Simulation summary

Cu3AgCd2Ge2S2Te6 (P1) was studied in DFT-HSE06, where its density equals 5.710 g/cm³, its mean distance to the nearest neighbour equals 2.466 Å, its lattice constant a equals 7.290 Å, its lattice constant b equals 7.326 Å, its lattice constant c equals 8.555 Å and its mean distance from Cu to its 4 nearest neighbours equals 2.542 Å.

Within DFT-HSE06, a (001)-oriented Rb2TlBr3 surface (Immm, #71) (21.5 Å thick layer) is found to have an electron affinity of 1.1 eV.

Within DFT-PBEsol, a slab cut parallel to the (010) plane of Hf2ZrIn3 (film thickness ca. 13 Å, Miller indices {110} in the underlying tetragonal lattice, Sn substitution at the outermost In positions) is found to have a calculated band gap of 0.0 eV.

A Fe_Rh center in TiIr6Rh (Fm-3m, #225) (1 of 4 replaced) was studied in DFT-r2SCAN, where its density of states within about 0.4 eV of the Fermi level equals 0.806 states/eV per atom, its spin polarisation near the Fermi level equals -2.22 % and its largest spin moment on one atom equals 3.115 μB.

a (001)-oriented Ba5Sb4 surface (Cmce, #64) (13.5 Å thick layer) was studied in DFT (LDA) (remark: doubtful: it includes the strain energy of another functional's geometry), where its surface energy equals 0.5 J/m².

A Cu_Pd center in Pd2Sn4Sb (R-3m, #166) (1 of 8 replaced) was studied in PET-OMat-S (machine-learned potential), where its substitution energy equals 1.1 eV.

Within r2SCAN+rVV10, a (100)-oriented Ti2IrSi2 surface (P4/mbm, #127) (12.2 Å thick layer) (remark: doubtful: it includes the strain energy of another functional's geometry) is found to have a surface energy of 2.5 J/m².

Within DFT (LDA), a (100)-oriented U2Ni2Sn surface (P4/mbm, #127) (13.3 Å thick layer) is found to have a work function of 3.7 eV.

Within DFT-r2SCAN, HoCo2Si2 (I4/mmm, #139) is found to have a volume of 14 Å³ per atom.

Co4Ni (Immm, #71) was studied in MEAM (force field), where its shear modulus (Hill average) equals 88.57 GPa, its Young's modulus (Hill average) equals 231.6 GPa, its Poisson's ratio (Hill average) equals 0.307, its longitudinal speed of sound in a polycrystal equals 5.993 km/s, its transverse speed of sound in a polycrystal equals 3.160 km/s and its elastic Debye temperature equals 472.6 K.

A neutral In vacancy (site 3 of 5) in Ba2In7Al (P-4m2) (30-atom cell) was studied in HSEsol, where its density of states within about 0.4 eV of the Fermi level equals 0.300 states/eV per atom.

Within HSE12, the (100) surface of BaMn2Bi2 (I4/mmm) (9.1 Å film) (remark: not the ground state; doubtful) is found to have a work function of 3.6 eV.

Within DFT-r2SCAN, a (010)-oriented La2I5 surface (P21/m, #11) (8.6 Å thick layer) is found to have a mean distance to the nearest neighbour of 3.159 Å, a distance between the film's outermost nuclei of 7.470 Å and a shortest distance between two atoms of 3.063 Å.

Zr2NbCo4Ge4 (Imm2) was studied in DFT-r2SCAN, where its density equals 8.394 g/cm³, its mean distance to the nearest neighbour equals 2.453 Å, its lattice constant a equals 3.794 Å, its lattice constant b equals 6.570 Å, its lattice constant c equals 12.72 Å and its mean distance from Nb to its 6 nearest neighbours equals 2.766 Å.

a (100)-oriented LaCuAuGe2 surface (I-4m2, #119) (10.7 Å thick layer) was studied in DFT (LDA), where its density of states within about 0.2 eV of the Fermi level equals 0.417 states/eV per atom.

A 2D sheet of ordered W0.5Mo0.5SeTe (Cm, #8) (layer count 1) was studied in rVV10, where its hole mass (harmonic mean over directions) equals 0.564 m_e.

MoIr2Al (P4/mmm) was studied in PET-OMAD-S (machine-learned potential), where its lowest optical phonon at the zone centre (negative if imaginary) equals 110.1 cm⁻¹.

A neutral Ga-on-Ca antisite in CaPt2Ga2 (P4/nmm) (30-atom cell, from the pure elements) was studied in r2SCAN+SOC (remark: doubtful: it includes the strain energy of another functional's geometry), where its formation energy equals 2.8 eV.

Within SevenNet-0 (machine-learned potential), a (100)-oriented MgPt5Pd2 surface (I4/mmm, #139) (3.9 Å thick layer) is found to have a surface energy of 1.5 J/m².

Within DFT-r2SCAN, P substituting for S in BeCd3S4 (P-43m) (1 in 16) is found to have a lattice constant a of 5.618 Å, a mean distance from the doped site to its nearest neighbour of 2.166 Å and a change in volume per atom of 0.149 %.

LaRhNiP2 (P4/nmm, #129) was studied in DFT-PBEsol, where its formation energy equals -1.2 eV per atom.

Within DFT (LDA), a V_Ga^{0} center in Zn3GaO4 (I-42m, #121) (simulation box of 32 atoms) is found to have a density of states within about 0.4 eV of the Fermi level of 0.049 states/eV per atom.

Within DFT-r2SCAN, Al8Si (I4/mmm) is found to have a density of states within about 0.4 eV of the Fermi level of 0.381 states/eV per atom.

Within DFT-r2SCAN, Ni2ZnAl2 (P4/mbm, #127) is found to have a density of states within about 0.4 eV of the Fermi level of 0.239 states/eV per atom.